Calculated properties

| Crystal | Space group | Method | Remark | Result | experiment |
|---|---|---|---|---|---|
| Be3ZnO4 | I-42m | B3PW91 | - | theoretical lowest direct bandgap 6.596 eV | - |
| Zr2SnGeO8 | Cmmm | evGW0@r²SCAN | - | theoretical band gap 3.72 eV | - |
| KCaBr3 | R-3 | GGA-PBEsol | - | formation energy per atom -2.07 eV/atom | - |
| HgSb2S2Cl2 | C2/m | HSE | - | theoretical lowest direct bandgap 1.758 eV; harmonic mean of the directional hole effective masses 0.456 m₀ | - |
| Sc2Ag2AlIn | Pm | PET-OMat-S (machine-learned potential) | - | maximum zone-centre vibrational frequency of the computational cell 257.0 cm^-1; ΔE_mix vs. P-6m2 ScAgIn and P-6m2 ScAgAl 12.86 meV per atom | - |
| Mn2PtNi9 | P-3m1 | HSE | - | theoretical band gap 0.00 eV | - |
| CdZnSnSe4 | I-4 | HSEsol | - | theoretical band gap 1.68 eV | - |
| ZrNi2Si2 | I4/mmm | GAM | - | theoretical band gap 0.00 eV | - |
| LaSF | P-6m2 | B1WC | - | theoretical band gap 2.57 eV | LaSF (tetragonal, PbFCl type, P4/nmm): optical gap 3.0 eV (diffuse reflectance) |
| YSc3GaN5 | R3m | r²SCAN | without LO-TO splitting | ω_max(Γ) 658 cm^-1 | - |
| Fr2Na3I3Cl2 | Cm | GGA-PBEsol | - | density ρ 4.263 g/cm^3; mean nearest-neighbour distance 3.046 Å; unit cell dimension a 16.25 Å; lattice parameter b 4.856 Å; unit-cell parameter c 11.54 Å; angle between the a and c axes of the conventional cell 124.3 deg | - |
| Ni2Cu2InSn | I4mm | MACE-MPA-0 (machine-learned potential) | - | bulk modulus B 100 GPa | - |